DFT results

IrSi (P21/c), +1.2% biaxial strain in the (001) plane by DFT (r2SCAN) → unit-cell parameter a 4.660 angstrom, lattice parameter b 4.591 angstrom, lattice parameter c 5.719 angstrom, ρ 13.12 g cm⁻³, average nearest-neighbor distance 2.398 angstrom, d_min(Ir–first shell) 2.398 angstrom [measured: unstrained IrSi (Pnma): density = 13.065 g/cm³ (X-ray)]
TiNbS (P4/nmm) by rev-vdW-DF2 → average volume per atom 16.4 Å³/atom
PbCdS2 (I-42d), on the lattice of PbZnS2 by DFT (r2SCAN) → average nearest-neighbor distance 2.530 angstrom, ⟨d⟩ from the Cd site to its 4 NNs 2.457 angstrom
trigonal ordered Sr₀.₅Ca₀.₅AuGa (P3̄m1, trigonal), -3% [0001] uniaxial strain by PET-OMAD-S (machine-learned potential) → average volume per atom 22.2 Å³/atom
orthorhombic ordered HgSn₀.₅Si₀.₅As₂ (Ama2, orthorhombic) by optB88-vdW (remark: doubtful: it includes the strain energy of another functional's geometry) → E_form 0.00 eV atom⁻¹
monoclinic P₄SO₆ (P2₁/c, monoclinic), at 2 GPa by rVV10 → average volume per atom 14.6 Å³/atom
rhombohedral Na₂InBiBr₆ (R3, rhombohedral) by optB86b-vdW (remark: doubtful: it includes the strain energy of another functional's geometry) → E_form -1.30 eV atom⁻¹
W2IrPt (Pmmm) by WC → DOS within ~0.2 eV of EF 0.562 states/eV per atom, avg. Fermi velocity vF 4.907 10⁵ m/s